Simulation summary

Rb₂K₂ZnP₂ [R3m] was studied in WC (remark: doubtful: it includes the strain energy of another functional's geometry), where its mixing energy relative to K₄ZnP₂ and Rb₄ZnP₂ in the R3̄m structure equals 5.146 meV/atom.